With PBEsol on HSE06 geometries, we obtain for a Si(C) center in zinc-blende SiC (3C polytype, charge +1, spin 1/2, about Cs symmetry) a total spin population on the C atoms of 0.58 electrons and a total spin population on the Si atoms of 0.42 electrons. Calculations on the S(C)-N(C) complex in C (Fd3̄m, No. 227) (charge 0, spin 1/2, about Cs symmetry) with r²SCAN on HSE06 geometries (remark: this charge is never the stable one) yield a total spin population on the C atoms of 0.73 electrons, a total spin population on the N atoms of 0.02 electrons and a total spin population on the S atoms of 0.25 electrons. Calculations on C on O's site next to S on O's site in monoclinic HfO2 (P21/c) (charge +1, spin 1/2, on the O site with 3 Hf at a mean 2.08 Å and the O site with 3 Hf at a mean 2.08 Å, about C1 symmetry) with DD-PBE0 on HSE06 geometries yield a total spin population on the C atoms of 0.62 electrons, a total spin population on the Hf atoms of 0.11 electrons, a total spin population on the O atoms of 0.15 electrons and a total spin population on the S atoms of 0.11 electrons.